Task: estimate the r²SCAN result for S substituting for Cu at the coincidence interface of Al-terminated θ-CuAl2(001) with TiN(001) (one impurity atom per 0.72 nm², near-coincidence match of 1:4 surface cells, in-plane rotation 0°, misfit accommodated by straining TiN 0.3% and 0.3%) (remark: not checked against measurements; an idealized interface, with no sites tried inside the TiN).
Answer: segregation energy at the TiN fracture surface relative to substitutional solute in bulk CuAl2 (negative if favourable) -0.97 eV

Q: What does r²SCAN give for Al substituting for Cu at the coincidence interface of Al-terminated θ-CuAl2(001) with Ti(0001) (one antisite atom per 1.08 nm², matched at 3:15 surface cells, rotated by 15°, Ti strained by 0.1% and -3.6%) (remark: not checked against measurements; an idealized interface, with no sites tried inside the Ti; the partner has distorted; the host has moments that may be an artifact; the interface was relaxed in a higher electronic state; the conductor would break within itself first)?
A: The free-surface segregation energy from a substitutional site in bulk CuAl2 (negative if bound) (antisite atom on the Ti fracture surface) is -0.33 eV.